Calculated properties

crystal & space group & functional & transition-state energy for CH$_4$ dissociation (MLIP energies and geometries) [eV] & ΔE$_{ads}$ of undissociated CH$_4$ (relaxed and computed with an ML potential) [eV] & E$_{ads}$(dissociated CH$_4$, adjacent fragments, MLIP//MLIP) [eV] \\
\hline
ThZrN$_2$ (10$\bar{1}$4) surface & R$\bar{3}$m & PET-MAD & 0.59 & -0.35 & 0.02 \\